According to r2SCAN, P at the Σ7(321)[-111] symmetric tilt GB in bcc Mo (boundary loaded with 1.08 solute atoms per nm²) (remark: this method missed its lab check) has a minimum segregation energy over all sites, relative to the most stable bulk Mo site (negative if bound) of -1.67 eV.